First-principles data

Ir [Fm-3m], cleavage through a sheet of Cu on Ir sites in the (111) plane, 3.91 Cu per nm² or 1 per 4 primitive cells of the plane, neutral cell, cut between atomic planes 2.22 Å apart
functional: r2SCAN
traction (at a rigid opening of 0.25 Å): 34.3 GPa
traction (at a rigid opening of 0.45 Å): 40.0 GPa
traction (at a rigid opening of 0.65 Å): 37.3 GPa
traction (at a rigid opening of 0.9 Å): 29.7 GPa
traction (at a rigid opening of 1.4 Å): 15.3 GPa
traction (at a rigid opening of 2.2 Å): 4.56 GPa

baddeleyite-type HfO₂, niobium dopant on a hafnium site neighboring an oxygen self-interstitial (Nb_Hf–Oᵢ), charge 0, spin 1/2, about C1 symmetry, nucleus: Hf with 8 O at 2.06 to 2.34 Å, 2.11 Å from the atom with the most spin
functional: DD-PBE0 on HSE06 geometries
remark: this charge is never the stable one; the isotropic part lacks core polarization
isotropic ¹⁷⁷Hf hyperfine coupling a: -26.2 MHz
axial ¹⁷⁷Hf hyperfine coupling b (A∥ = a + 2b): -0.60 MHz

CH₃N(CH₃)CH(O)CHN(CH₃)CH₃* → CH₃N(CH₂)CHCH(O)N(CH₃)CH₃* + H* on Co(0001)
functional: RPBE//rev-vdW-DF2
remark: not checked against measurements
reaction energy (each species adsorbed separately): 0.03 eV

layered hexagonal (held flat) ZnO with Sn on 4.17% of the cation sites and compensating vacancies on 4.17% of the cation sites, stress-free, one quasi-random Zn44Sn2O48 cell
functional: HSE06 on r²SCAN+rVV10 geometries
remark: not checked against measurements
energy relative to the wurtzite phase: 76.6 meV per formula unit

[Pb(HPO₄)(H₂O)₄] in water, roughly square pyramidal, singlet, ligand bound by 1 phosphoryl O, protonated at phosphoryl O; ligand, in any protonation state: phosphate
functional: ωB97M-V/SMD//B3LYP-D4 with no outer waters
HOMO energy: -9.822 eV
LUMO energy (may be a diffuse state): 0.685 eV
continuum solvation energy: -240.5 kJ/mol
dipole moment: 18.12 D

monoclinic ZrO₂, germanium dopant on a zirconium site neighboring a strontium dopant on a zirconium site (GeZr–SrZr), in its lowest form at each charge
functional: HSE06
remark: not checked against measurements
relaxation volume (charge -2, Fermi level at the valence band top): 8.7 Å³
relaxation volume (charge -2, Fermi level at the conduction band bottom): 9.9 Å³
slope of the formation energy with tensile biaxial strain in the (001) plane (charge -2, Fermi level at the valence band top): -138 meV/%
slope of the formation energy with tensile strain under uniaxial stress along [100] (charge -2, Fermi level at the valence band top): -125 meV/%

an extra Sn atom in amorphous Si2N2O, charge 0, mean over cells' lowest sites
functional: r2SCAN
remark: not checked against measurements; a learned potential made the glass; the guest binds to a flaw of the glass in some cells
solution energy (against bulk Sn): 1.46 eV
solution energy (against a free Sn atom): -1.66 eV

protonolysis reaction MoF₅(g) + CH₃OH(g) → Mo(CH₃O)F₄(g) + HF(g)
functional: PW6B95-D3(BJ)//ωB97X-D3(BJ)
remark: the same calculation in ωB97M-V missed its lab check on transition metals' reaction enthalpies
reaction enthalpy at 298 K: -31.5 kJ/mol

Ta solute at the Σ9 (114)[11̄0] STGB in fcc Cu, substituting for Cu, 0.92 solute atoms per nm²
functional: r2SCAN
remark: a lower structure may exist
shortest Ta-Cu distance: 2.58 Å
Bader charge of the Ta solute: 1.21 e
expansion normal to the boundary, relative to the clean one: 0.05 Å

MgZn₃Se₄ [P4̄3m], rhodium dopant on a zinc site (RhZn), an ordered alloy
functional: r²SCAN with HSE06 band edges
remark: a charge may not be stable
highest stable charge: 2 e

bare Ag(111) surface, band of the antisymmetric C-H stretch of CH3 bonded to Si (6 modes per cell) at the reacting site after the step SiMe3(NMe2) → SiMe3* + NMe2*, 1.2 nm² cell
functional: r²SCAN+rVV10
remark: such values missed their lab check in r2SCAN+rVV10; the product may have lower forms
harmonic wavenumber of the band's lowest mode: 3057 cm-1
harmonic wavenumber of the band's highest mode: 3086 cm-1

quartz (SiO₂) [P3₂21], sulfur dopant on an oxygen site neighboring a missing oxygen atom (SO–VO), charge +1, spin 1/2, about C1 symmetry, nucleus: S with 2 Si at 2.10 Å, part of the defect, 2.1 Å from the atom with the most spin
functional: PBEsol on HSE06 geometries
remark: this charge is never the stable one
net spin on the atom (in its Voronoi cell): 0.109 electrons

rutile GeO₂ [P4₂/mnm], tungsten dopant on a germanium site (WGe), net spin 0 μB at charge +2 and 1 μB at charge +1
functional: r²SCAN + one-dimensional multiphonon theory with HSE06 coupling
remark: other routes probably dominate; such values missed their lab check badly, and real capture can be far faster
direct multiphonon capture cross-section at 300 K (electron capture at charge +2): 4.7e-17 cm²
direct multiphonon capture cross-section at 300 K (hole capture at charge +1): 1.3e-24 cm²

rhombohedral Bi₂Se₃ [R3̄m], magnesium interstitial defect (Mgᵢ), with the pure elements as reservoirs
functional: r²SCAN+rVV10 with HSE06 band edges
remark: a lower state may be missing; not checked against measurements
formation energy with Fermi level in mid gap: -2.05 eV
most stable charge with Fermi level in mid gap: 2 e

Ti₂AlN [P6₃/mmc], scandium diffusion by exchange with a vacancy, on Al's site, paired with a vacancy of Al
functional: r2SCAN
remark: this method missed its lab check; an upper bound; diffusion in real samples may be far faster
activation energy of diffusion with equilibrium vacancies (against bulk Al): 4.11 eV

β-SiC, boron dopant on a carbon site neighboring a hydrogen interstitial defect (B_C–Hᵢ), 3C polytype, charge +1, spin 1/2, about C2v symmetry
functional: PBEsol on HSE06 geometries
remark: probably depends on the cell's size
net spin on all the B atoms: 0.14 electrons
net spin on all the C atoms: 0.70 electrons
net spin on all the H atoms: 0.01 electrons
net spin on all the Si atoms: 0.15 electrons